Calculated properties

## cubic Al$_2$CuCo (Fm-3m), Ni$_\text{Cu}$ defect, sublattice concentration 1/8
BEEF-vdW results
energy of substitution: -1.01 eV

## tetragonal InAg$_2$Au (I4/mmm)
DFT-PBEsol results
DOS within ~0.4 eV of E$_F$: 0.289 states/eV per atom

## rhombohedral CoAuS$_2$ (R-3m)
TASK results
electron band mass: 0.49 mₑ

## orthorhombic Zn$_5$MnZr$_5$Hf (Imm2)
DFT-r2SCAN results
average volume per atom: 17.9 Å3/atom

## C14 Laves phase V$_2$Ta, Va$_\text{V}$[0] defect (6-fold site), supercell of 36 atoms
DFT-PBEsol results
DOS within ~0.4 eV of E$_F$: 1.028 states/eV per atom

## orthorhombic Rh$_2$Ta (Pnma)
DFT-r2SCAN results
formation energy from the elements: -0.62 eV/atom

## cubic CrCs$_2$F$_6$ (Fm-3m), (110) face, 9.4 Å thin film
DFT-PBEsol results
work function φ: 5.65 eV

## orthorhombic Ta$_4$VTiHf$_2$Ge$_4$ (Amm2)
DFT-HSE06 results
average volume per atom: 17.4 Å3/atom

## cubic Rh$_2$CuO$_4$, F$_\text{O}$ defect, sublattice concentration 1/16
DFT-r2SCAN results
⟨d$_{NN}$⟩ (dopant site, 4-fold coordination): 2.203 Å
relative change in volume per atom: 0.718 %

## Mg3RuPd2In3 (P-62m)
HISS results
average volume per atom: 18.5 Å3/atom

## monoclinic CuAu$_3$Mg (C2/c), Li$_\text{Mg}$ defect, sublattice concentration 1/6
DFT-r2SCAN results
a: 4.704 Å
unit-cell parameter b: 14.90 Å
cell length c: 4.696 Å
⟨d$_{NN}$⟩ (dopant site, 12-fold coordination): 2.806 Å
relative change in volume per atom: -0.975 %

## Au3Zn13 (Amm2), neutral Zn vacancy (site 1 of 7), 32-atom cell, Zn-rich
DFT-HSE06 results
remark: doubtful: it includes the strain energy of another functional's geometry
formation energy: 0.07 eV

## tetragonal FeTaTi$_2$ (P4/mmm), Ti$_\text{Ta}$[0] defect, supercell size: 32 atoms, reference: pure elements
DFT-HSE06 results
remark: doubtful: it includes the strain energy of another functional's geometry
formation energy: -0.03 eV

## monoclinic VZr$_2$Te$_6$ (C2/m), atomically thin sheet, 1 layer thick
rVV10 results
formation energy from the elements: -0.49 eV/atom

## orthorhombic AlGaAsSb (Pmm2), (010) face, 18.8 Å thin film
TASK results
ionization potential: 4.89 eV

## orthorhombic ZnMg$_2$S$_2$Se (Cmc2$_1$), (100) face, 11.9 Å thin film
DFT-HSE06 results
calculated bandgap: 3.83 eV

## W$_5$V$_2$, (001) slab, ~14 Å slab cut parallel to {310} of the cubic parent structure, with Cr occupying the outermost W sites
WC results
remark: doubtful
DOS within ~0.2 eV of E$_F$: 0.764 states/eV per atom
spin polarisation of the electronic states near the Fermi level: -0.78 %
maximum local spin moment: 1.751 μ_B

## tetragonal SnMg$_2$SiAs$_4$ (I-4), Ga$_\text{Mg}$ defect (site 2 of 2), sublattice concentration 1/10
r²SCAN+D3(BJ)-ATM results
energy of substitution: 1.81 eV

## monoclinic Ga$_2$Cu$_7$Ca$_3$ (C2/m)
DFT-HSE06 results
DOS within ~0.4 eV of E$_F$: 0.383 states/eV per atom

## tetragonal Ge$_2$Si$_3$ (I4$_1$), Ga$_\text{Si}$ defect (next to 1 Ge and 3 Si), sublattice concentration 1/24
DFT (LDA) results
remark: doubtful: it includes the strain energy of another functional's geometry
energy of substitution: 0.50 eV

## Sn$_2$ZrS$_2$Se$_4$, P$_\text{Se}$ defect (site 4 of 4) in a sheet, sublattice concentration 1/12
DFT-r2SCAN results
remark: doubtful
work function φ: 6.39 eV

## tetragonal HfZnN$_2$ (I-42d)
SCAN0 results
calculated widest gap in the density of states around E$_F$: 4.245 eV
calculated energy of the lowest unoccupied state relative to the highest occupied state: 4.245 eV

## Ba3Sc2Bi4 (C2/m), neutral Sc-on-Bi antisite (3-fold site), 27-atom cell, from the pure elements
DFT-PBEsol results
remark: doubtful
formation energy: 3.56 eV

## orthorhombic AuRh$_2$La$_2$ (Cmmm), (110) face, 11.4 Å thin film
DFT-HSE06 results
calculated bandgap: 0.00 eV